Simulation summary

the Al0.625Ga0.375Sb/In0.1875Al0.8125Sb interface, pseudomorphic on In0.1875Al0.8125Sb(001) was studied in HSE06 + SOC, where its conduction-band edge of In0.1875Al0.8125Sb above that of Al0.625Ga0.375Sb equals 0.135 eV, its valence-band edge of Al0.625Ga0.375Sb above that of In0.1875Al0.8125Sb equals 0.152 eV, its theoretical Eg(Al0.625Ga0.375Sb) equals 1.20 eV and its theoretical Eg(In0.1875Al0.8125Sb) equals 1.48 eV.
the ZnTe/MgSe0.3125Te0.6875 interface, pseudomorphic on ZnTe(001) was studied in HSE06 + SOC, where its conduction-band edge of MgSe0.3125Te0.6875 above that of ZnTe equals -0.00675 eV, its theoretical Eg(ZnTe) equals 1.99 eV and its theoretical Eg(MgSe0.3125Te0.6875) equals 2.69 eV.